RuCp2 adsorbed on amorphous SiO2 with 2.1 OSiMe3 and 2.1 OH per nm², coverage 0.69 per nm², intact by ωB97M-V//r²SCAN+rVV10 (remark: not checked against measurements; distant slab atoms move, so it may depend on the cell's size; one small patch, and a learned potential made the glass; the surface is metastable, as it has a lower form) → adsorption energy, negative when adsorption is favourable -0.99 eV